crystal  symmetry  case  functional  result  experiment
AlGa2Pt2  #164  -  r²SCAN  shear modulus of elasticity 60 GPa; Young's modulus (Y) 160 GPa  -
YAsO4  I41/amd  temperature: 300  Boltzmann equation in PET-MAD, on a structure that the potential relaxed and DFT didn't  κC/(κP + κC) at 300 K (phonon BTE, ML potential) 2.81 %; fraction of the scattering of heat-carrying phonons arising from four-phonon (4ph) processes at 300 K in a Boltzmann transport calculation with a machine learning interatomic potential (MLIP) 6.1 %; Λ at κ_cum/κL = 0.5 (MLP-based phonon BTE, 300 K) 36.3 nm; BTE-calculated a-axis lattice thermal conductivity κL at T = 300 K using a machine learning potential (MLP) 10.73 W/(m·K); κph,b (300 K, MLIP + BTE) 10.73 W/(m·K); MLIP-based BTE lattice thermal conductivity along c at 300 K 19.99 W/(m·K)  -
Se4Tl3V  #217  temperature: 300  Boltzmann equation in r2SCAN  r2SCAN Boltzmann-equation mean phonon linewidth relative to frequency at 300 K 11.80 %  -
CsHgSbTe3  #31  -  r²SCAN  density 5.38 g/cm³; energy above the convex hull of competing phases 40 meV atom⁻¹; E_coh 2.24 eV atom⁻¹  -
BaEuF4  #166  -  r²SCAN  mean atomic volume 18.0 Å3/atom  -
Dy2O3  P-3m1  -  r²SCAN  density 9.19 g/cm³; energy above the convex hull of competing phases 46 meV atom⁻¹  Dy2O3 (Ia-3): density 8300 kg/m³, or 8.3 g/cm³
In4S3  #58  temperature: 300  r²SCAN  lattice contribution to the thermal conductivity at 300 K (directional average, single isotope per element, r2SCAN + BTE) 0.69 W/(m·K); Γ_4ph/Γ_total of heat-carrying phonons at 300 K (r2SCAN, BTE) 19.3 %; κ-weighted median phonon MFP (r2SCAN, BTE, 300 K) 8.2 nm  -
AlCu4S5(121)  #82  -  r²SCAN  γ_surf 0.62 J m⁻²  -
HgOSc3  #221  spin-orbit: if heavy  the Boltzmann equation for a metal (r2SCAN, scaled by Ziman's formula, with PBEsol's spin-orbit correction)  phonon-limited resistivity at 77 K from the Ziman formula (r2SCAN, including any spin-orbit correction) 2.35 μΩ·cm  -
Al2OY6  #225  -  PBEsol  shear modulus of elasticity 42 GPa; Young's modulus (Y) 105 GPa  -
B5ThY(011)  #14  -  r²SCAN  γ_surf 1.92 J m⁻²  -
I2La2Tl(0001)  #164  -  r2SCAN+rVV10  γ_surf 0.10 J m⁻²  -
TaReB4  P-6m2  -  r²SCAN  theoretical bandgap energy 0.00 eV  -
ScSe2Te2Y  #14  -  HSE06  theoretical minimum direct band gap 1.07 eV  -
Bi4Ga4In8O21  #8  -  r²SCAN  mean atomic volume 14.0 Å3/atom  -
MoRe2Ti  #160  -  r²SCAN  bandwidth of hyperbolic dispersion 0.00 eV; C* 2; L* 80; a* (redness/greenness) 1; CIELAB yellow-blue coordinate b* 2; minimum plasma energy over polarizations 3.20 eV  -